First-principles data

According to HISS, near-interfacial V_O defect with one Cl atom added, a-Al2O3 on a-InGaZnO4 (6.4 Å from interface 1 on the amorphous InGaZnO4 side) (remark: one site in one model; the defect moves or rebonds away from this site; a lower structure may be missing; includes a wider rearrangement of the stack; not checked against measurements) has an Eb(Cl) at constant q = +2 (vs. free Cl atom, Eb > 0 means bound) of 0.74 eV, a chlorine binding energy (positive when bound, relative to the free atom) for EF at the top of the valence band of amorphous InGaZnO4 of 2.24 eV and a binding energy of Cl relative to a free Cl atom (positive if bound), Fermi level at midgap of amorphous InGaZnO4 of 1.17 eV. According to HISS, a Si dangling bond (backed by three N) with added Cl near the interface of SiO2 on Si3N4 (6.8 Å from interface 1 on the amorphous Si3N4 side) (remark: one site in one model; the site was built around H, so may be tight; a lower structure may be missing; the passivant doesn't stay bonded at the defect; the defect moves or rebonds away from this site; not checked against measurements) has a chlorine binding energy (positive when bound, relative to the free atom) for EF at the top of the valence band of amorphous Si3N4 of 1.52 eV. At the HSE06 level, Cl-decorated O vacancy near the interface of amorphous SiO2 on amorphous InGaZnO4 (interface model 2) (0.4 Å from interface 1 on the amorphous SiO2 side) (remark: one site in one model; includes a wider rearrangement of the stack; not checked against measurements) shows an Eb(Cl) at constant q = +1 (vs. free Cl atom, Eb > 0 means bound) of 4.39 eV, a chlorine binding energy (positive when bound, relative to the free atom) for EF at the top of the valence band of amorphous InGaZnO4 of 2.68 eV, a binding energy of Cl relative to a free Cl atom (positive if bound), Fermi level at midgap of amorphous InGaZnO4 of 3.99 eV and a binding energy Eb referenced to an isolated Cl atom, positive for a bound state, for the Fermi level at the conduction band minimum of amorphous InGaZnO4 of 3.15 eV. According to HSE06, an As dangling bond (backed by one As, one Ga and one In) with added Cl near the interface of Al2O3 on As-terminated In0.5Ga0.5As(001) (0.9 Å beneath the top (001) surface of In0.5Ga0.5As, As-terminated, in contact with Al2O3, interface 1) (remark: one site in one model; the carrier is trapped on other atoms nearby; the site was built around H, so may be tight; a lower structure may be missing; the passivant doesn't stay bonded at the defect; the defect moves or rebonds away from this site; not checked against measurements) has an Eb vs. free Cl atom (EF = EV of In0.5Ga0.5As, positive when bound) of 2.81 eV.